First-principles data

Within PBEsol, a germanium atom occupying a bismuth lattice site (site 2 of 2) in yttrium bismuth oxide (Y3BiO7) (space group P-1, #2) (1 out of 4) is found to have a total magnetization of the cell of 1 Bohr magnetons and a largest atomic spin magnetic moment of 0.129 Bohr magnetons. Neutral antisite phosphorus on the indium sublattice (next to 2 P and 2 Sb) in In5AlP4Sb2 (space group Pmm2, #25) (supercell of 24 atoms) was studied in PBEsol (remark: doubtful), where its total magnetization of the cell equals 0.100 Bohr magnetons and its largest atomic spin magnetic moment equals 0.024 Bohr magnetons.